Simulation summary

compound  space group  case  functional  remark  result  experimental value
YPb3  Pm-3m, No. 221  (111) surface plane, 17.0 Å thin film  DFT (LDA)  doubtful  average DOS within approximately ±0.2 eV of the Fermi level 0.746 states/eV per atom  -
MgSiO3  R3c, No. 161  V_{Mg} (q = 0) center, calculated in a cell of 40 atoms  PBE+D3(BJ)  -  total magnetization of the cell 2 Bohr magnetons; maximum local spin moment 0.218 Bohr magnetons  -
ordered Hf0.5Zr0.5Si0.5Ge0.5O4  I-4m2, No. 119  -  HSE06@PBE  -  calculated band gap 6.9 eV  -
ordered PbS0.5Se0.5  R-3m, No. 166  (11-20) surface plane, 8.5 Å thin film  DFT-PBE  -  E_vac − E_CBM 3.3 eV  -
CdHgSeTe  R3m  -  Stillinger-Weber (force field)  -  average volume per atom 31 Å^3/atom  -
TaNbGa6  Cmme  (110) surface, 11.5 Å film  DFT-PBE  -  surface formation energy 1.2 J m⁻²  -
TiO2  Pnma, No. 62  (001) surface plane, 4.5 Å thin film  TPSS  doubtful: it includes the strain energy of another functional's geometry  surface formation energy 0.7 J m⁻²  TiO2 (rutile, P42/mnm): mean surface energy 2.2 J/m² (surface enthalpy)
Bi2Te2Se  R-3m, No. 166  atomically thin sheet, 3L  SCAN  -  calculated band gap 0.4 eV  bulk Bi2Te2Se (R-3m): band gap 0.29 eV (maximum of Bi2Te3-Bi2Se3 alloy series, near this composition)
ScRu  -  (110) film, about 9 Å thick, with Zr for the outermost Sc  PBE+SOC  doubtful: the average over energy may be far from the value at the Fermi level itself, and can even change the other way  average DOS within approximately ±0.2 eV of the Fermi level 0.995 states/eV per atom  -
Ni3Sn  P63/mmc  neutral Ni-on-Sn antisite, 24-atom cell  DFT-PBE  -  total magnetization of the cell 1.751 Bohr magnetons; maximum local spin moment 0.590 Bohr magnetons  -
MgZnO2  I41/amd  (001) surface, 10.6 Å film  DFT-PBEsol  -  average distance from each atom to its closest neighbor 2.103 Å; film thickness (nucleus to nucleus) 8.622 Å; shortest interatomic distance 2.080 Å  -
RuIr  -  thin (0001)-oriented layer, thickness ≈ 9 Å, indexed as {0001} in the underlying hexagonal cell  DFT-PBEsol  -  lattice constant a 2.710 Å; average distance from each atom to its closest neighbor 2.615 Å; thickness between the outermost atoms 6.312 Å  -
ordered Hf0.5Zr0.5SiO4  I-4m2, No. 119  V_{Zr} (q = 0) center, calculated in a cell of 48 atoms  DFT-PBE  -  total magnetization of the cell 3.997 Bohr magnetons; maximum local spin moment 0.266 Bohr magnetons  -
Cr2NCl  P3m1, No. 156  (11-20) surface plane, 4.7 Å thin film  DFT-PBE  doubtful  E_vac − E_CBM 4.5 eV  -
GaAlNP  P3m1, No. 156  -  PET-OMat-S (machine-learned potential)  -  average volume per atom 16 Å^3/atom  -
CoFe  P21/m, No. 11  (010) surface plane, 9.9 Å thin film  MEAM (force field)  -  surface formation energy 2.2 J m⁻²  -
Ge4N4OS  Cm, No. 8  V_{Ge} (q = 0) center (4-fold site), calculated in a cell of 30 atoms  DFT (LDA)  doubtful  maximum local spin moment 0.358 Bohr magnetons  -
ScInN2  P2/m  -  DFT-r2SCAN  -  lattice constant a 5.588 Å; unit cell dimension b 3.257 Å; unit-cell parameter c 7.971 Å; cell angle beta (conventional cell) 90.64 deg  -
SnGe2SeTe2  P3m1, No. 156  (11-20) surface plane, 6.3 Å thin film  DFT-PBE  doubtful: it includes the strain energy of another functional's geometry  surface formation energy 0.4 J m⁻²  -
ordered In0.625Al0.375P0.25Sb0.75  Pm, No. 6  N_{P} center (next to 3 Al and 1 In), 1 of 4 replaced  DFT-PBEsol  -  lattice constant a 8.773 Å; unit cell dimension b 4.339 Å; unit-cell parameter c 12.09 Å; mean distance between the dopant and its 4 nearest neighbours 2.075 Å; per-atom volume change ΔV/V_0 -3.691 %  -
AgCuIn4  I422, No. 97  (100) surface plane, 13.5 Å thin film  DFT-PBE  -  average DOS within approximately ±0.2 eV of the Fermi level 0.399 states/eV per atom  -
ordered CdSe0.8Te0.2  I-4m2, No. 119  -  MACE-MPA-0 (machine-learned potential)  -  lowest zone-center optical phonon frequency (negative if imaginary) 30.98 cm-1  -
WMo2S6  Cm, No. 8  atomically thin sheet, 2L  HSE06@PBE  -  calculated band gap 1.8 eV  -
PbSn3O8  Cmmm  (100) surface, 10.2 Å film  PBE+D3  -  valence band maximum below the vacuum level 7.1 eV  -
Ni4Fe3Pt  I4/mmm  -  MACE-MPA-0 (machine-learned potential)  -  B_0 206 GPa  -
ordered Sc0.6In0.4N  Immm, No. 71  (010) surface plane, 4.5 Å thin film  DFT-r2SCAN  -  average distance from each atom to its closest neighbor 2.193 Å; film thickness (nucleus to nucleus) 2.384 Å; shortest interatomic distance 2.105 Å  -
NbMoTaVS8  Pmmm, No. 47  -  SevenNet-l3i5 (machine-learned potential)  -  average volume per atom 19 Å^3/atom  -
WO2  P21/c, No. 14  -  AM05  doubtful: it includes the strain energy of another functional's geometry  enthalpy of formation -1.7 eV/atom  formation enthalpy -590 kJ/mol (298 K)
Pb3ZrTi2O9  P4mm  neutral Pb vacancy (site 3 of 3), 30-atom cell  DFT-PBEsol  -  mean outward displacement of first-shell atoms from the defect site 0.045 Å; maximum host-atom displacement 0.124 Å  -
CoPd  Pmmn, No. 59  (100) surface plane, 6.6 Å thin film  optB88-vdW  -  total magnetic moment per atom 1.1 μB per atom  -
ordered Ge0.875Si0.125  P3m1, No. 156  Si_{Ge} (q = 0) center (site 5 of 7), calculated in a cell of 32 atoms  DFT-PBEsol  -  mean outward displacement of first-shell atoms from the defect site -0.036 Å; maximum host-atom displacement 0.046 Å  -
As2Se3  P21/c, No. 14  atomically thin sheet, 1-layer slab  DFT-HSE06  -  calculated smallest valence-to-conduction band gap at the same k-point 2.470 eV  bulk As2Se3 (phase not stated): smallest direct gap 2.2 eV (single crystal, optical absorption and photoconduction)